DFT results

r2SCAN + SOC predicts that Lu3TlC [Pm-3m] (remark: The undoped crystal's own electrons and holes change the coefficient by 10 μV/K or more up to 10²⁰ per cm³ at 300 K, up to 10²⁰ at 600 K and up to 10²¹ at 900 K, and the second set's often at heavier doping and lower temperature too. Those values, of which some even have their sign reversed, hang on the overlap, and on giving electrons and holes the same relaxation time. r2SCAN can close a real gap. HSE06 gives these bands no gap) has a S (undoped, τ ∝ 1/DOS, 300 K) of 23 uV/K, a S (undoped, τ ∝ 1/DOS, 600 K) of -6 uV/K and a S (undoped, τ ∝ 1/DOS, 900 K) of -20 uV/K.